Calculated properties

| Crystal | Space group | Case | Method | Remark | Substitutional energy [eV] |
|---|---|---|---|---|---|
| Cd2 Ga3 In1 O8 | R-3m, no. 166 | nitrogen replacing oxygen (NO) (next to 1 Cd and 3 Ga), 1 out of 16 | DFT-LDA | doubtful: it includes the strain energy of another functional's geometry | 4.78 |
| Mo2 S7 Se1 W2 | P3m1, no. 156 | phosphorus replacing sulfur (PS) (site 2 of 7), 1 out of 28 | PBE+D3(BJ) | - | 1.80 |
| Mo1 Ru1 | P-6m2, no. 187 | tungsten replacing molybdenum (WMo), 1 out of 18 | r2SCAN meta-GGA | - | 0.07 |
| NbMoSe4 | P-6m2 | W substituting for Mo, 1 in 4 | optB88-vdW | doubtful: it includes the strain energy of another functional's geometry | 0.45 |
| YRu2Si2 | I4/mmm | Zr substituting for Y, 1 in 5 | WC | doubtful: it includes the strain energy of another functional's geometry | 0.70 |
| Br1 Na4 P1 | R-3m, no. 166 | tellurium replacing bromine (TeBr), 1 out of 4 | rev-vdW-DF2 | doubtful: it includes the strain energy of another functional's geometry | 1.06 |
| Al2 H3 O9 P3 | P63/m, no. 176 | fluorine replacing oxygen (FO) (2-fold site), 1 out of 18 | SevenNet-0 (machine-learned potential) | - | 1.51 |
| C2 Si1 Ta1 | P3m1, no. 156 | niobium replacing tantalum (NbTa) (site 1 of 2), 1 out of 8 | RPBE | doubtful: it includes the strain energy of another functional's geometry | -0.01 |
| S2 Se1 Sn2 Te1 | P1, no. 1 | phosphorus replacing sulfur (PS) (site 4 of 4), 1 out of 8 | MACE-MPA-0 (machine-learned potential) | doubtful: it includes the strain energy of another functional's geometry | 1.54 |
| In1 N3 Sc1 Y1 | Imm2, no. 44 | barium replacing yttrium (BaY), 1 out of 5 | MACE-MPA-0 (machine-learned potential) | - | 5.16 |
| Ga7As3PSb3 | P1 | Be substituting for Ga (site 4 of 7), 1 in 14 | DFT (PBE) | doubtful | 0.52 |
| InCoO3 | P63/mmc | Mg substituting for Co, 1 in 6 | DFT (PBE) | - | -3.47 |
| FeIn2S4 | I41/amd | O substituting for S, 1 in 16 | r2SCAN meta-GGA | doubtful: it includes the strain energy of another functional's geometry | -1.03 |
| RuAl (ruthenium monoaluminide) | P4/mmm, no. 123 | germanium replacing aluminum (GeAl), doped at 1 in 16, biaxially strained by -2.4% in the (001) plane | DFT (PBEsol) | - | 0.30 |
| Al4 Co1 Cu2 Ir1 | Cmm2, no. 35 | iron replacing cobalt (FeCo), 1 out of 4 | r2SCAN meta-GGA | - | 0.66 |
| Ge1 Si7 | Amm2, no. 38 | arsenic replacing germanium (AsGe), 1 out of 4 | SevenNet-l3i5 (machine-learned potential) | - | 0.44 |
| Hf1 Mg1 O7 Si2 | C2, no. 5 | aluminum replacing magnesium (AlMg), 1 out of 4 | r2SCAN meta-GGA | doubtful: it includes the strain energy of another functional's geometry | 3.04 |
| cubic dimagnesium germanide | - | phosphorus replacing germanium (PGe), 1 out of 8 | DFT (PBE) | - | -0.41 |
| Cd1 Pb4 Sn1 Te6 | P-3m1, no. 164 | silver replacing lead (AgPb) (site 2 of 2), 1 out of 12 | PET-OMat-S (machine-learned potential) | - | 0.95 |
| Ga3 Mg2 O8 Sc1 | Cm, no. 8 | aluminum replacing gallium (AlGa) (site 3 of 3), 1 out of 6 | PET-OMat-S (machine-learned potential) | - | -2.99 |
| Al2 Ga1 N6 Sc3 | P1, no. 1 | indium replacing aluminum (InAl) (site 1 of 2), 1 out of 4 | DFT-LDA | doubtful: it includes the strain energy of another functional's geometry | 3.08 |
| alpha-trisilicon tetranitride | - | sulfur replacing nitrogen (SN) (site 4 of 4), 1 out of 16 | PET-OMat-S (machine-learned potential) | - | 3.11 |
| Hf1 O8 Ti2 Zr1 | P2, no. 3 | tantalum replacing titanium (TaTi) (site 2 of 2), 1 out of 4 | r2SCAN meta-GGA | doubtful | 1.39 |
| SrCd | Pm-3m | K substituting for Sr, 1 in 16 | PET-MAD-S 1.6 (machine-learned potential) | - | 0.88 |